Calculated properties

[DFT (PBE)] Hf1 Nb1 O8 Ti2 in Cm, no. 8, +1.5% biaxial strain in the (001) plane (remark: doubtful): N(E) within ~0.4 eV of EF = 0.354 states/eV per atom
[DFT (PBE)] Hf1 Mo2 N3 in P-6m2, no. 187: average volume per atom = 11 A^3/atom
[DFT (LDA)] La3 Si2 in P4/mbm, no. 127, at 2 GPa: lattice parameter a = 7.704 Å, c-axis lattice parameter = 4.283 Å, crystal density = 6.179 g cm⁻³, avg. NN distance rNN = 2.828 Å, minimum distance from La to its nearest neighbors = 3.121 Å, longest center-to-vertex distance in the La coordination polyhedron = 3.159 Å [expt.: La3 Si2 (P4/mbm) at ambient pressure: a = 7.87, c = 4.5 Å, density = 5.633 g/cm³ (X-ray)]
[HSE06@PBE] arsenic(III) telluride, nanosheet: calculated minimum direct band gap = 1.121 eV
[MACE-MPA-0 (machine-learned potential)] Mo1 N2 Nb1 in P4/mmm, no. 123: average volume per atom = 11 A^3/atom
[WC] F2 Hf1 Te1 in P4/mmm, no. 123, +2% biaxial strain in the (001) plane: minimum optical phonon frequency ω_min at the Γ point (imaginary modes negative) = -40.22 1/cm
[SevenNet-l3i5 (machine-learned potential)] Al8 Co1 Ir1 Rh2 Ru4 in Cmmm, no. 65: bulk modulus = 217 GPa
[DFT (PBE)] tantalum heminitride in P63/mmc, no. 194: ΔEf = -0.7 eV per atom [expt.: Ta2N (phase not stated): formation enthalpy = -270.9 kJ/mol (298 K)]
[DFT (PBEsol)] Ge1 Si3 Ti3 Zr1 in Pm, no. 6, +0.75% biaxial strain in the (010) plane: longest center-to-vertex distance in the Si coordination polyhedron = 2.874 Å, perpendicular strain ε⊥ along the (010) normal = -0.564 %
[DFT (PBE)] Ag1 Li1 O6 Ta2 in Cmmm, no. 65, at 12 GPa: average volume per atom = 11 A^3/atom
[PBE0] zinc-blende HgSe in F-43m: calculated minimum direct band gap = 0.660 eV [expt.: band gap = 0.0 eV (zero-gap material)]
[LAK] C3 Sn5 in Pmm2, no. 25: N(E) within ~0.2 eV of EF = 0.150 states/eV per atom
[DFT (PBEsol)] C1 Ge9 in Cm, no. 8, -1.5% biaxial strain in the (010) plane: N(E) within ~0.2 eV of EF = 0.084 states/eV per atom, energy difference ΔE with respect to the unstrained lattice = 5.484 meV atom⁻¹, average in-plane stress (σxx + σyy)/2 (tensile > 0) = -2.793 GPa
[DFT (PBEsol)] zinc-blende gallium(III) antimonide: average volume per atom = 29 A^3/atom
[DFT (PBE)] La1 O8 Si2 Ta1 in I-4m2, no. 119: minimum optical phonon frequency ω_min at the Γ point (imaginary modes negative) = 101.0 1/cm, ε∞ (isotropic average) = 4.269, n∞ (orientational average) = 2.066, optical birefringence (extraordinary minus ordinary) = 0.085
[DFT (r2SCAN)] Au7 Rb4 Sn2 in R-3m, no. 166, +0.75% uniaxial strain along [0001]: N(E) within ~0.4 eV of EF = 0.244 states/eV per atom, energy difference ΔE with respect to the unstrained lattice = 0.209 meV atom⁻¹, uniaxial normal stress (compression negative) = 0.308 GPa
[DFT (PBEsol)] Ga1 N8 Sc1 Y6 in P2/m, no. 10, +1.2% biaxial strain in the (001) plane: energy difference ΔE with respect to the unstrained lattice = 4.452 meV atom⁻¹, average in-plane stress (σxx + σyy)/2 (tensile > 0) = 4.442 GPa
[GW (G0W0 from PBE)] scandium orthotantalate in P-4m2, no. 115: calculated E_gap = 3.8 eV
[DFT (PBE)] lithium zinc orthophosphate in I-4, no. 82: calculated minimum direct band gap = 5.168 eV
[PET-MAD-S 1.6 (machine-learned potential)] Cd1 Hg1 S2 in P-4m2, no. 115: average volume per atom = 26 A^3/atom
[DFT (LDA)] aluminium antimonide in R-3m, no. 166: N(E) within ~0.2 eV of EF = 0.525 states/eV per atom, mean Fermi velocity ⟨vF⟩ = 13.33 10⁵ m/s
[DFT (PBEsol)] Ge1 Si1 Sn1 in P3m1, no. 156: ΔEf = 0.1 eV per atom
[DFT (PBE)] Mn3 O6 Se1 in R3, no. 146: calculated E_gap = 0.5 eV
[DFT (PBEsol)] SnSiO4 in I-4m2: average volume per atom = 11 A^3/atom
[MACE-MPA-0 (machine-learned potential)] O6 Sn1 Sr2 Ti1 in P4/mmm, no. 123: stiffness matrix element C44 = 89.11 GPa
[DFT (PBE)] antimony tritelluride, nanosheet: IP = 5.0 eV
[hybrid DFT (HSE06)] chromic bromide, nanosheet, +0.5% biaxial strain in its plane: magnetization M = 0.8 Bohr magnetons per atom
[PBE+D3(BJ)] Au1 Ga1 S1 Se1 in P-3m1, no. 164: calculated E_gap = 0.0 eV
[optB88-vdW] Al2 Ga1 Lu1 O6 in C2/m, no. 12: calculated E_gap = 3.8 eV
[MS2] A7 elemental antimony, at 3 GPa (remark: doubtful): N(E) within ~0.2 eV of EF = 0.181 states/eV per atom
[HSE06@PBE] Ba2 Cl1 F2 I1 in P4mm, no. 99: calculated E_gap = 5.5 eV
[DFT (r2SCAN)] Au1 Pb4 Rh1 in I422, no. 97, -0.8% uniaxial strain along [110]: N(E) within ~0.2 eV of EF = 0.486 states/eV per atom